{"formula": "clean Si(001)-(2×1) surface with a nearby Sn atom in the nearest equivalent top site without a bond to the reaction site", "case": "reaction BH3(g) → BH2* + H* (dissociative adsorption) at the two atoms of one dimer (bare Si and bare Si), 2.36 nm² cell", "xc": "HSE06-D3(BJ)//r²SCAN+rVV10", "remark": "not checked against measurements", "ΔE_ads before reaction (negative if bound) [eV]": -2.13, "ΔE_rxn from the separated reactants to the product [eV]": -2.03}
{"formula": "Ca4Ni4Ge3", "sg": "Cmcm", "case": "r2SCAN structure, axes a < b < c", "xc": "r²SCAN + Boltzmann transport with a constant mean free path", "remark": "not checked against measurements", "transverse orbital magnetoresistance ratio averaged over three axes for field times mean free path of 100 T nm [%]": 4.0, "transverse orbital magnetoresistance ratio averaged over three axes for field times mean free path of 1000 T nm [%]": 80, "orbital Δρ/ρ (B ∥ I, three-axis average, Bℓ = 100 T nm) [%]": 3.1, "orbital Δρ/ρ (B ∥ I, three-axis average, Bℓ = 1000 T nm) [%]": 36}
{"formula": "amorphous InGaZnO4 of low density (4.75 g/cm³)", "case": "O atom (neighbours In at 2.06 Å (which has 3 O), Ga at 2.12 Å (5 O), In at 2.15 Å (6 O), In at 2.34 Å (5 O); 3.04 Å from the defect) at an O vacancy (charge +1; the missing O was bonded to 1 In, 1 Ga and 1 Zn; nearest metals In at 1.8 Å, Zn at 2.0 Å, Ga at 2.8 Å, In at 3.6 Å and Zn at 4.0 Å)", "xc": "r2SCAN", "remark": "a learned potential made the glass; this form is never the stable one in HSE06", "s contribution to the local spin moment in the PAW sphere [electrons]": 0.004, "p-projected spin density integrated over the atomic PAW sphere [electrons]": 0.066}
{"formula": "amorphous hydrogenated silicon carbonitride (a-SiCN:H) containing 21 at.% hydrogen (Si46N32C26H28 model)", "case": "one Ne atom, at one cell's bottleneck, in a ring of 8 Si, 4 C and 4 N atoms, centred 1.64 Å from the nearest atom of the undisturbed glass, closest contact Ne to H 1.97 Å", "xc": "transition-state theory on r²SCAN+rVV10", "remark": "not checked against measurements; the glass is a bond-switching model; the top is approximate, as no saddle converged; uncertain by an order of magnitude or more; a real film may be far more permeable", "base-10 logarithm of the gas permeability of that cell in mol/(m·s·Pa) at 25 °C in the dilute limit": -26.2, "base-10 logarithm of the gas permeability of that cell in mol/(m·s·Pa) at 200 °C in the dilute limit": -21.6, "base-10 logarithm of the gas permeability of that cell in mol/(m·s·Pa) at 400 °C in the dilute limit": -19.3}
{"formula": "N_O defect in a-In-Ga-Zn-O with a cation ratio of In:Ga:Zn = 3:2:1", "case": "mean over sites", "xc": "HSE06", "remark": "a learned potential made the glass; not checked against measurements, and a related check on crystals missed; a single hole may be bound too weakly", "effective U parameter (correlation energy) [eV]": 0.03}
{"formula": "SnCl4 adsorbed on bare α-Al2O3(0001)", "case": "coverage 0.73 per nm², intact", "xc": "ωB97M-V//r²SCAN+rVV10", "remark": "not checked against measurements; partly dissociated, with a bond stretched by over 18%; at best metastable, as a reacted form is lower in r2SCAN+rVV10", "adsorption energy (negative if bound) [eV]": -2.50}
{"formula": "uncovered (0001) face of ruthenium", "case": "band of the up-and-down vibration of H bonded to three Ru (one mode per cell) at the reacting site before the step Et* + H* → C2H6 (earlier: C2H6 dissociates at a bond to H), 1.0 nm² cell", "xc": "rev-vdW-DF2", "remark": "such values missed their lab check in r2SCAN+rVV10", "harmonic vibrational frequency [cm^-1]": 1150}
{"formula": "gas-phase dissociative ionization e⁻ + MgMe(NH2) → Mg(NH2) + CH3⁺ + 2 e⁻", "xc": "ωB97M-V//ωB97X-D3(BJ)", "remark": "not checked against measurements", "thermochemical threshold at 0 K [eV]": 12.60}
{"formula": "K adatom on free-standing monolayer 2H-WSe2", "xc": "rev-vdW-DF2", "remark": "depends on the cell's size; not checked against measurements", "neutral-state formation energy with body-centred cubic potassium as the reference phase [eV]": -0.25}
{"formula": "(2×1)-reconstructed Si(100) surface with one Cl per dimer atom, of which 3.4 per nm² are then replaced with F", "case": "recoil ejection of SiF from the surface, kick along the outward normal to the group SiF as a whole, which has 3 Si-Si bonds to the surface and whose Si lies 1.93 Å below the highest atom, 1.18 nm² cell at 0 K, one trajectory after a recoil of 8.091 eV", "xc": "r²SCAN molecular dynamics", "ΔPE at 112.05 fs [eV]": 6.41, "ΔPE at 141.48 fs [eV]": 6.61}
{"formula": "missing O atom with Cl added, near the boundary of amorphous Al2O3 on amorphous InGa3Zn2O8", "case": "0.3 Å into the amorphous InGa3Zn2O8 from interface 1", "xc": "HISS", "remark": "one site in one model; not checked against measurements", "Eb(Cl) at constant q = +1 (vs. free Cl atom, Eb > 0 means bound) [eV]": 3.33, "chlorine binding energy (positive when bound, relative to the free atom) for EF at the bottom of the conduction band of amorphous InGa3Zn2O8 [eV]": 2.20}
{"formula": "a free-standing (100) film of 4 cation layers cut from body-centred tetragonal (P42/mnm) AlN", "case": "indexed on a 5.3 × 5.3 × 3.1 Å cell, bare", "xc": "PBEsol on r²SCAN+rVV10 geometries", "remark": "not checked against measurements", "surface energy σ (mean of both faces) [J/m^2]": 1.7, "energy relative to bulk wurtzite (P63mc) [meV per cation]": 507.1, "energy of the crystal that it was cut from relative to the bulk wurtzite (P63mc) phase [meV per cation]": 76.8, "magnitude of the vacuum potential step across the slab [eV]": 0.00}
{"formula": "Al vacancy hopping along the symmetric Σ3 (111)[1-10] tilt boundary in CsCl-structure IrAl", "xc": "RPBE", "remark": "not checked against measurements", "energy barrier to migration along [1-10] [eV]": 0.82, "energy barrier to migration along [11-2] [eV]": 0.82, "lowest-direction migration energy relative to bulk [eV]": -1.40, "migration barrier in the easiest direction minus the bulk's, plus the segregation energy [eV]": 0.21}
{"formula": "isolated Ir atom on a suspended pristine 1H-MoTe2 monolayer", "xc": "RPBE on r²SCAN+rVV10 geometries", "remark": "the same calculation in r2SCAN+rVV10 missed its lab check", "binding energy at the most stable site, relative to the free atom (positive = bound) [eV]": 4.19, "energy at the top of the pass-through barrier, relative to the atom far from the sheet [eV]": -2.36}
{"formula": "the reaction SiH3N(CH3)2* → N(CH3)2* + SiH3* on Si-terminated NbSi2(10-12)", "xc": "harmonic transition-state theory on RPBE//rev-vdW-DF2", "remark": "the saddle has no imaginary mode on a rigid slab; it probably has a faster way to split", "lg(k_fwd/s⁻¹) at 200 °C": 9.8, "lg(k_fwd/s⁻¹) at 300 °C": 10.3, "lg(k_fwd/s⁻¹) at 400 °C": 10.7, "log10 of the site-normalized backward rate constant in s⁻¹ at unit coverages, 300 °C": 8.0, "base-10 logarithm of the reactive sticking coefficient at 300 °C": -4.2}
{"formula": "methyl-terminated amorphous SiO2 with residual OH (2.8 Si-CH3 and 1.4 OH per nm²), a model of SiOCH", "case": "trimethoxy(propyl)silane adsorbed, 1.45 nm² cell", "xc": "transition-state theory on HSE06-D3(BJ)//r²SCAN+rVV10", "remark": "not checked against measurements; one patch of a glass that a learned potential made; the slab may have a lower form", "activation energy of non-dissociative desorption at 250 °C (Arrhenius) [eV]": 1.01, "150 °C rate constant for desorption as the intact molecule, as log10(k/s⁻¹)": 7.6, "250 °C rate constant for desorption as the intact molecule, as log10(k/s⁻¹)": 9.9, "350 °C rate constant for desorption as the intact molecule, as log10(k/s⁻¹)": 11.5, "450 °C rate constant for desorption as the intact molecule, as log10(k/s⁻¹)": 12.6}